First-principles data

NbCoB2 in Pnma
functional: r²SCAN
best other order less best altermagnet: 1.0 meV per magnetic atom